formula  system  theory  remark  result
bare W(110) surface  reaction Mo(C6H6)2 → C12H11Mo* + H* (by C-H scission) at a full inhibitor layer of butanethiol (bound by BuSH → C4H9S* + ½ H2; 6.1 per nm²), in-plane cell area 1.48 nm², pressure of the gas 10 Pa  transition-state theory on r2SCAN+rVV10  not checked against measurements; a structure isn't fully relaxed; from a constrained structure, not a true saddle; the final products' energy is unknown; the inhibitors move aside, over an unknown barrier; with estimated vibrations  log10 of the net rate per site in s⁻¹, ignoring competing reactions (150 °C) -70.2; log10 of the net rate per site in s⁻¹, ignoring competing reactions (250 °C) -56.9; log10 of the net rate per site in s⁻¹, ignoring competing reactions (350 °C) -47.8
bare Ru(0001) surface  reaction Rh(acac)3 → C15H20O6Rh* + H* (by C-H scission; Rh(acac)3 = tris(acetylacetonato)rhodium), in-plane cell area 1.57 nm², pressure of the gas 10 Pa  transition-state theory on optB88-vdW//r2SCAN+rVV10  r2SCAN+rVV10 missed its lab check on sticking probabilities; assumes that the H is carried off; crowded by its periodic images; the adsorbed molecule has a nearly broken bond; with estimated vibrations  log10 of the net rate per site in s⁻¹, ignoring competing reactions (150 °C) 2.9; log10 of the net rate per site in s⁻¹, ignoring competing reactions (250 °C) 4.0; log10 of the net rate per site in s⁻¹, ignoring competing reactions (350 °C) 4.0; log10 of the net rate per site in s⁻¹, ignoring competing reactions (450 °C) 4.0
amorphous TiO2 with 4.1 OH per nm², carrying the product of O-H* + MoO2Br2 → O-MoO2Br* + HBr  reaction MoO2Br* + H2 → MoHOBr(OH)*, 1.46 nm² cell, gas at 10 Pa  transition-state theory on ωB97M-V//r2SCAN+rVV10  not checked against measurements; one patch of a glass that a learned potential made; the precursor's own reaction is doubtful; the product can fall back, so it assumes a further step that takes 1 s; with estimated vibrations  log10 of the net rate per site in s⁻¹, ignoring competing reactions (150 °C) -18.1; log10 of the net rate per site in s⁻¹, ignoring competing reactions (250 °C) -14.3; log10 of the net rate per site in s⁻¹, ignoring competing reactions (350 °C) -11.7; log10 of the net rate per site in s⁻¹, ignoring competing reactions (450 °C) -10.9
bare Cu(111)  reaction Hf(NMe2)4 → C8H23HfN4* + H* (by C-H scission; Hf(NMe2)4 = tetrakis(dimethylamido)hafnium) at a full inhibitor layer of butyltrihydroxysilane (bound by Si(nBu)(OH)3 → SiC4H11O3* + ½ H2; 5.4 per nm²), 1.48 nm² cell, gas at 10 Pa  transition-state theory on r2SCAN+rVV10  not checked against measurements; a surface atom is drawn up, over an unknown barrier; from a constrained structure, not a true saddle; the final products' energy is unknown; the reference layer relaxed to a lower form; with estimated vibrations  log10 of the net rate per site in s⁻¹, ignoring competing reactions (150 °C) -38.5; log10 of the net rate per site in s⁻¹, ignoring competing reactions (250 °C) -32.2; log10 of the net rate per site in s⁻¹, ignoring competing reactions (350 °C) -27.8
Si0.5Ge0.5(100) carrying OH on the Si and H on the Ge of each dimer, alternately on either side of the row  reaction Ge-H* + Ru(tmm)(CO)3 → Ge-Ru(CO)3(tmm·H)* (Ru(tmm)(CO)3 = tricarbonyl(trimethylenemethane)ruthenium) at a full inhibitor layer of (dimethylamino)trimethylsilane (bound by SiMe3(NMe2) + H* → SiC3H9* + C2H7N; 3.3 per nm²), in-plane cell area 1.22 nm², pressure of the gas 10 Pa  transition-state theory on ωB97M-V//r2SCAN+rVV10  not checked against measurements; a structure isn't fully relaxed; from a constrained structure, not a true saddle; one random arrangement of the alloy; the final products' energy is unknown; with estimated vibrations  log10 of the net rate per site in s⁻¹, ignoring competing reactions (150 °C) -49.3; log10 of the net rate per site in s⁻¹, ignoring competing reactions (250 °C) -40.0; log10 of the net rate per site in s⁻¹, ignoring competing reactions (350 °C) -33.7
bare NiSi(010), in the setting Pnma, whose b is the shortest axis  reaction MoO2Cl2 → MoOCl2* + O* at a full inhibitor layer of aniline (bound by aniline → C6H6N* + H*; 2.7 per nm²), less one molecule per cell,, 1.13 nm² cell, gas at 10 Pa  transition-state theory on r2SCAN+rVV10  not checked against measurements; the product can fall back, so it assumes a further step that takes 1 s; the slab has a lower form; with estimated vibrations  log10 of the net rate per site in s⁻¹, ignoring competing reactions (250 °C) -5.5; log10 of the net rate per site in s⁻¹, ignoring competing reactions (400 °C) -4.3; log10 of the net rate per site in s⁻¹, ignoring competing reactions (550 °C) -3.5
amorphous WO3 with 4.1 OH/nm² (model of the native oxide on W)  reaction O-H* + MoCl5 → O-MoCl4* + HCl at a full inhibitor layer of ethanol (bound by EtOH + OH* → C2H5O* + H2O; 3.4 per nm²), in-plane cell area 1.46 nm², pressure of the gas 10 Pa  transition-state theory on rev-vdW-DF2//r2SCAN+rVV10  not checked against measurements; a surface atom is drawn up, over an unknown barrier; from a constrained structure, not a true saddle; one patch of a glass that a learned potential made; the products lie above the transition state; with estimated vibrations  log10 of the net rate per site in s⁻¹, ignoring competing reactions (250 °C) 2.8; log10 of the net rate per site in s⁻¹, ignoring competing reactions (400 °C) 2.5; log10 of the net rate per site in s⁻¹, ignoring competing reactions (550 °C) 2.2
bare TiN(100) slab  reaction [C3H4F3S]* + Ru(tmm)(CO)3 → [C3H4F3S]Ru(tmm)(CO)2* + CO (Ru(tmm)(CO)3 = tricarbonyl(trimethylenemethane)ruthenium) at a full inhibitor layer of CF3C2H4SH (bound by CF3C2H4SH → C3H4SF3* + ½ H2; 5.6 per nm²), less one molecule per cell,, in-plane cell area 1.78 nm², pressure of the gas 10 Pa  transition-state theory on rev-vdW-DF2//r2SCAN+rVV10  not checked against measurements; from a constrained structure, not a true saddle; its electronic state is in doubt; the final products' energy is unknown; with estimated vibrations  log10 of the net rate per site in s⁻¹, ignoring competing reactions (150 °C) -54.0; log10 of the net rate per site in s⁻¹, ignoring competing reactions (250 °C) -44.2; log10 of the net rate per site in s⁻¹, ignoring competing reactions (350 °C) -37.4
β-Si3N4(0001) with 6.0 × 10¹⁴ cm⁻² OH and 6.0 × 10¹⁴ cm⁻² NH  reaction N-H* + Ru(C6H6)(chd) → N-Ru(C6H6)(chd·H)* (Ru(C6H6)(chd) = (benzene)(1,3-cyclohexadiene)ruthenium), in-plane cell area 1.50 nm², pressure of the gas 10 Pa  transition-state theory on HSE06-D3(BJ)//r2SCAN+rVV10  r2SCAN+rVV10 missed its lab check on sticking probabilities; a higher saddle may lie on the way; a lower path may exist; a spin crossing wasn't calculated; other bonds change too; the path runs on past a lower product; the product can fall back, so it assumes a further step that takes 1 s; the saddle may be that of another motion; the slab has a lower form; with estimated vibrations  log10 of the net rate per site in s⁻¹, ignoring competing reactions (150 °C) -38.0; log10 of the net rate per site in s⁻¹, ignoring competing reactions (250 °C) -33.6; log10 of the net rate per site in s⁻¹, ignoring competing reactions (350 °C) -30.5; log10 of the net rate per site in s⁻¹, ignoring competing reactions (450 °C) -28.3
α-cristobalite SiO2(101) with 4.9 single silanols per nm²  reaction Mo(CO)6 → Mo(CO)5* + CO, 1.63 nm² cell, gas at 10 Pa  transition-state theory on r2SCAN+rVV10  this method missed its lab check on sticking probabilities  log10 of the net rate per site in s⁻¹, ignoring competing reactions (150 °C) -9.7; log10 of the net rate per site in s⁻¹, ignoring competing reactions (250 °C) -7.8; log10 of the net rate per site in s⁻¹, ignoring competing reactions (350 °C) -6.5; log10 of the net rate per site in s⁻¹, ignoring competing reactions (450 °C) -5.5
amorphous HfO2 surface with an OH density of 6.7 nm⁻²  reaction MoO2Cl2 → MoO2Cl* + Cl* at a full inhibitor layer of acetylacetone (enol) (bound by Hacac + OH* → C5H7O2* + H2O; 3.3 per nm²), less one molecule per cell,, in-plane cell area 1.19 nm², pressure of the gas 10 Pa  transition-state theory on HSE06-D3(BJ)//r2SCAN+rVV10  not checked against measurements; from a constrained structure, not a true saddle; one patch of a glass that a learned potential made; the inhibitors move aside, over an unknown barrier; the product can fall back, so it assumes a further step that takes 1 s; the top may be a constrained point on the way into the layer; the top of the way in, as none of the reaction's own was located; with estimated vibrations  log10 of the net rate per site in s⁻¹, ignoring competing reactions (250 °C) -0.3
bare Co(0001)  reaction CoCp2 → C10H9Co* + H* (by C-H scission; CoCp2 = bis(cyclopentadienyl)cobalt) at a full inhibitor layer of acetic acid (bound by AcOH → C2H3O2* + ½ H2; 6.8 per nm²), 1.47 nm² cell, gas at 10 Pa  transition-state theory on rev-vdW-DF2//r2SCAN+rVV10  not checked against measurements; an unconfirmed saddle; assumes that the H is carried off; its electronic state is in doubt; the inhibitors move aside, over an unknown barrier; with estimated vibrations  log10 of the net rate per site in s⁻¹, ignoring competing reactions (150 °C) -28.7; log10 of the net rate per site in s⁻¹, ignoring competing reactions (250 °C) -23.5; log10 of the net rate per site in s⁻¹, ignoring competing reactions (350 °C) -19.9
O-precovered Mo(110) (θ = 0.5 ML, threefold hollows, 2×1 structure)  reaction Hf(NMe2)4 → C8H23HfN4* + H* (by C-H scission, on the surface's metal atoms; Hf(NMe2)4 = tetrakis(dimethylamido)hafnium) at a full inhibitor layer of butanethiol (bound by BuSH → C4H9S* + ½ H2; 5.0 per nm²), in-plane cell area 1.82 nm², pressure of the gas 10 Pa  transition-state theory on rev-vdW-DF2//r2SCAN+rVV10  not checked against measurements; a higher saddle may lie on the way; a product has no bond to the surface, and might desorb; an unconfirmed saddle; its electronic state is in doubt; with estimated vibrations  log10 of the net rate per site in s⁻¹, ignoring competing reactions (150 °C) -48.3; log10 of the net rate per site in s⁻¹, ignoring competing reactions (250 °C) -40.5; log10 of the net rate per site in s⁻¹, ignoring competing reactions (350 °C) -35.2
hydroxylated monoclinic ZrO2(-111), with 4.5 bridging OH per nm², carrying the product of O-H* + MoO2(acac)2 → O-MoO2(acac)* + Hacac  reaction MoO2(acac)* + H2 → (MoO2(acac)·H2)* (with its H-H bond parted), in-plane cell area 1.33 nm², pressure of the gas 10 Pa  transition-state theory on rev-vdW-DF2//r2SCAN+rVV10  not checked against measurements; a lower path may exist; its electronic state is in doubt; the product can fall back, so it assumes a further step that takes 1 s; with estimated vibrations  log10 of the net rate per site in s⁻¹, ignoring competing reactions (150 °C) -18.4; log10 of the net rate per site in s⁻¹, ignoring competing reactions (250 °C) -14.7; log10 of the net rate per site in s⁻¹, ignoring competing reactions (350 °C) -14.0; log10 of the net rate per site in s⁻¹, ignoring competing reactions (450 °C) -13.6
wurtzite-type CoO(0001) surface with a bridging OH coverage of 5.7 nm⁻² (model of the native oxide of Co)  reaction Ru(tmm)(CO)3 → C7H5O3Ru* + H* (by C-H scission, and then H2O leaves to the gas; Ru(tmm)(CO)3 = tricarbonyl(trimethylenemethane)ruthenium) at a full inhibitor layer of 3-hexyne (bound by hexyne + H* → C6H11*; 2.8 per nm²), less one molecule per cell,, in-plane cell area 1.40 nm², pressure of the gas 10 Pa  transition-state theory on optB88-vdW//r2SCAN+rVV10  not checked against measurements; from a constrained structure, not a true saddle; the highest top is that of the by-product's leaving; the true top may be higher; this method nearly closes the oxide's gap; with estimated vibrations  log10 of the net rate per site in s⁻¹, ignoring competing reactions (150 °C) -13.1; log10 of the net rate per site in s⁻¹, ignoring competing reactions (250 °C) -10.8; log10 of the net rate per site in s⁻¹, ignoring competing reactions (350 °C) -9.1
bare Pt(111) surface  reaction Ru(tmm)(CO)3 → Ru(tmm)(CO)3* (between the inhibitors; Ru(tmm)(CO)3 = tricarbonyl(trimethylenemethane)ruthenium) at a full inhibitor layer of pyridine (bound by pyridine → C5H4N* + ½ H2; 4.2 per nm²), less one molecule per cell,, in-plane cell area 1.67 nm², pressure of the gas 10 Pa  transition-state theory on rev-vdW-DF2//r2SCAN+rVV10  not checked against measurements; from a constrained structure, not a true saddle; the inhibitors move aside, over an unknown barrier; the top may be a constrained point on the way into the layer; with estimated vibrations  log10 of the net rate per site in s⁻¹, ignoring competing reactions (150 °C) -9.7; log10 of the net rate per site in s⁻¹, ignoring competing reactions (250 °C) -8.1; log10 of the net rate per site in s⁻¹, ignoring competing reactions (350 °C) -7.0